Computed values

Calculations on a substitutional Bi impurity at the Sb site (Bi_Sb) in famatinite Cu₃SbS₄ (substitution level 1/4) with r2SCAN+SOC (remark: doubtful: it includes the strain energy of another functional's geometry) yield a substitution energy of 0.46 eV.
Calculations on a substitutional W impurity at the Nb site (W_Nb) in beta-Nb₂C (substitution level 1/18) with PET-OMat-S (machine-learned potential) yield a substitution energy of 0.57 eV.
With PET-MAD-S 1.6 (machine-learned potential), we obtain for a substitutional S impurity at the Se site (S_Se) in Pd₅Se₂ in P1̄ (substitution level 1/8) a substitution energy of -0.15 eV.
With PET-OMat-S (machine-learned potential), we obtain for a substitutional Pt impurity at the Ir site (Pt_Ir) (site 1 of 2) in Sc₂Ir₃Rh₃B₄ in P2/m (substitution level 1/6) a substitution energy of 0.30 eV.
Calculations on a substitutional In impurity at the Zn site (In_Zn) in AuCu₄Zn₄ in I4/mmm (substitution level 1/12) with r2SCAN meta-GGA (remark: doubtful) yield a substitution energy of 0.55 eV.
With r2SCAN meta-GGA, we obtain for a substitutional Pb impurity at the Al site (Pb_Al) in ordered Ga₀.₇₅Al₀.₂₅P in I2₁2₁2₁ (substitution level 1/4) a substitution energy of 2.87 eV.
Calculations on a substitutional Bi impurity at the S site (Bi_S) in 2H-GaS (substitution level 1/16) with HSE06+D3(BJ) (remark: doubtful: it includes the strain energy of another functional's geometry) yield a substitution energy of 3.32 eV.
With HSE06 hybrid DFT, we obtain for a substitutional Rb impurity at the Ba site (Rb_Ba) (12-fold site) in Ba₄As in R3̄m (substitution level 1/28) a substitution energy of 0.03 eV.
Calculations on a substitutional Co impurity at the Ni site (Co_Ni) in Mg₂Sc₃Ni₃ in P6₃/mcm (substitution level 1/12) with HSE06 hybrid DFT yield a substitution energy of 1.19 eV.
With PET-OMAD-S (machine-learned potential), we obtain for a substitutional Pd impurity at the Au site (Pd_Au) (next to 6 Al and 3 Sc) in ScAuAl in P6̄2c (substitution level 1/12) a substitution energy of -0.41 eV.
With GGA-PBEsol, we obtain for Be substituting for Cu in CuAl2O4 in Fd-3m (1 in 4) a substitution energy of -4.37 eV.
Calculations on Au substituting for Mg in MgZn5SeTe5 in P3m1 (1 in 4) with SevenNet-l3i5 (machine-learned potential) yield a substitution energy of 2.58 eV.